Simulation summary

r²SCAN+rVV10 gives the reaction PH2(tBu) → PH(tBu)* + H* (PH2(tBu) = (tert-butyl)phosphine) on bare (100)-oriented Si surface reconstructed into a p(2×2) pattern of tilted dimers (lateral cell area: 1.18 nm²) a dTS(P–Si) of the bond formed in the reaction of 2.26 Å, a dTS(H–Si) of the bond formed in the reaction of 1.82 Å, a dTS(P–H) of the bond cleaved in the reaction of 1.76 Å, a lower bound for the imaginary normal-mode frequency of the first-order saddle point of 901 1/cm and a zero-point energy difference between the transition state and the separated reactants of -0.07 eV. r²SCAN+rVV10 predicts that the reaction PH3(g) → PH2* + H* (dissociative adsorption; PH2 goes to the Si atom and H to the Ge atom) at neighbouring atoms of two dimers in one row (bare Si and bare Ge) on bare Si(001)-2×1 surface (2.36 nm² slab cell) has a transition-state interatomic distance of the P–Si bond made in the reaction of 2.26 Å, a transition-state interatomic distance of the H–Ge bond made in the reaction of 1.81 Å, a d(P–H) at the TS (bond cleaved) of 1.80 Å and a lower bound on the size of the imaginary frequency along the reaction coordinate at the TS of 879 1/cm.